First-principles data

Formula & Space group & Theory & Result \\
\hline
CrFe2 & I4/mmm & r2SCAN meta-GGA & Cr 3d PDOS at E$_F$ (states/eV/Cr atom) 1.15; Fe 3d PDOS at E$_F$ (states/eV/Fe atom) 0.49 \\
SrPd$_4$In$_8$ & #139 & r2SCAN meta-GGA & Sr 4d PDOS at E$_F$ (states/eV/Sr atom) 0.55; Pd 4d PDOS at E$_F$ (states/eV/Pd atom) 0.25; In 5s PDOS at E$_F$ (states/eV/In atom) 0.074; In 5p PDOS at E$_F$ (states/eV/In atom) 0.27 \\
Sr$_3$Rh$_2$Ge$_7$ & #65 & r2SCAN meta-GGA & Sr 4d PDOS at E$_F$ (states/eV/Sr atom) 0.29; Rh 4d PDOS at E$_F$ (states/eV/Rh atom) 0.59; Ge 4s PDOS at E$_F$ (states/eV/Ge atom) 0.058; Ge 4p PDOS at E$_F$ (states/eV/Ge atom) 0.40 \\
NiSc$_3$I$_3$ & #11 & r2SCAN+rVV10 & Ni 3d PDOS at E$_F$ (states/eV/Ni atom) 0.18; Sc 3d PDOS at E$_F$ (states/eV/Sc atom) 0.63; I 5p PDOS at E$_F$ (states/eV/I atom) 0.027 \\
LaY$_2$ & #12 & r2SCAN meta-GGA & La 5d PDOS at E$_F$ (states/eV/La atom) 0.79; La 4f PDOS at E$_F$ (states/eV/La atom) 0.096; Y 4d PDOS at E$_F$ (states/eV/Y atom) 0.83 \\
La$_2$RuAuC & #123 & r2SCAN meta-GGA & La 5d PDOS at E$_F$ (states/eV/La atom) 0.54; La 4f PDOS at E$_F$ (states/eV/La atom) 0.057; Ru 4d PDOS at E$_F$ (states/eV/Ru atom) 0.48; Au 5d PDOS at E$_F$ (states/eV/Au atom) 0.075; C 2p PDOS at E$_F$ (states/eV/C atom) 0.18 \\
Th6Mg23 & Fm-3m & r2SCAN meta-GGA & Th 6d PDOS at E$_F$ (states/eV/Th atom) 1.59; Th 5f PDOS at E$_F$ (states/eV/Th atom) 0.37 \\
MnRh4Ga3 & R-3m & r2SCAN meta-GGA & Mn 3d PDOS at E$_F$ (states/eV/Mn atom) 0.16; Rh 4d PDOS at E$_F$ (states/eV/Rh atom) 0.20; Ga 4s PDOS at E$_F$ (states/eV/Ga atom) 0.012; Ga 4p PDOS at E$_F$ (states/eV/Ga atom) 0.083 \\